Simulation summary

bixbyite In2O3, defect pair of substitutional Ti on the In site and an O self-interstitial / PBE0 / E(2+/+) - E_VBM: 0.89 eV / E(+/−) - E_VBM: 2.57 eV
InGa3O6 (P-1), Mg on In's site / r2SCAN with HSE06 band edges (remark: further charges may be stable) / number of unpaired spins in charge state 0: 1 / number of unpaired spins in charge state -1: 0.00
ZrO2 (Pca21), Ga on Zr's site, in the growth that favours it most / r2SCAN with HSE06 band edges (remark: further charges may be stable) / formation energy with the Fermi level at midgap: 0.80 eV
MgTe2O5 (Pbcn), Li on Mg's site, in the growth that favours it most / r2SCAN with HSE06 band edges / formation energy with the Fermi level at midgap: -0.27 eV